Computed values

[Bi(C2H3N3)(OH)(H2O)4]²⁺ in aqueous solution, pentagonal pyramidal, singlet, ligand bound by 1 ring N, protonated at ring N; ligand, in any protonation state: 1,2,4-triazole by B3LYP-D4/C-PCM with no outer waters => length of the O–H bond to the most positive H atom 0.972 Å, vibrational zero-point energy 451.7 kJ mol⁻¹, co-ordination number of the bismuth centre 6
aqueous [Ga(C2H3O3)(H2O)4]²⁺, octahedral, singlet, ligand bound by 1 alcohol OH and 1 carboxyl O, protonated at coordinated alcohol O; ligand, in any protonation state: glycolate by B3LYP-D4/C-PCM with no outer waters => length of the O–H bond to the most positive H atom 0.975 Å, vibrational zero-point energy 415.5 kJ mol⁻¹, co-ordination number of the gallium centre 6